Calculated properties

According to DFT (r2SCAN), Ru7Rh [Fm-3m] has an average volume per atom of 13.6 Å3/atom.
At the DFT (r2SCAN) level, CdHg3STe3 [Amm2] shows an average volume per atom of 32.9 Å3/atom.
According to DFT (PBEsol), InGaAl3N5 [R3m] (+1.5% biaxial strain in the (0001) plane) has an average volume per atom of 11.9 Å3/atom.
According to hybrid DFT (HSE06), Ta4GeSn3 [P-43m] has an average volume per atom of 29.2 Å3/atom.
According to SOGGA11, Gd3Sc3TeO12 [R3] (remark: doubtful: it relaxed to a cell whose proportions differ from the given one's by over 8%) has an average volume per atom of 13.8 Å3/atom.
According to SevenNet-l3i5 (machine-learned potential), AlB4N5 [I-4m2] has an average volume per atom of 6.8 Å3/atom.
At the PBEsol+D3(BJ) level, ordered Zn0.5Cd0.5O2 [P21/c] shows an average volume per atom of 10.7 Å3/atom.
At the DFT (r2SCAN) level, MgLa2SnO6 [R-3] (+0.8% uniaxial strain along [0001]) shows an average volume per atom of 13.0 Å3/atom.
At the r2SCAN+D3(BJ) level, SiBr2Cl [C2/m] (at 2 GPa) shows an average volume per atom of 27.8 Å3/atom.
At the r2SCAN+rVV10 level, Ti3PtS3Se5 [P3m1] shows an average volume per atom of 21.1 Å3/atom.
At the vdW-DF-C09 level, GaSb [P42/mnm] shows an average volume per atom of 31.0 Å3/atom.
According to DFT (PBEsol), InPdF3 [Pm-3m] has an average volume per atom of 15.3 Å3/atom.
At the DFT (r2SCAN) level, NbWIr2 [Pmmm] shows an average volume per atom of 15.3 Å3/atom.
According to DFT (r2SCAN), Fe2CuAl3 [P4/mmm] (+0.75% uniaxial strain along [110]) (remark: doubtful: the cells may be in different spin or electronic states, so their differences needn't come from the stated change) has an average volume per atom of 12.4 Å3/atom.
At the PET-OMAD-S (machine-learned potential) level, Na2Li2BaP2 [R-3m] shows an average volume per atom of 21.9 Å3/atom.
At the HSE06+D3(BJ) level, LaI3 [Cmcm] shows an average volume per atom of 36.5 Å3/atom.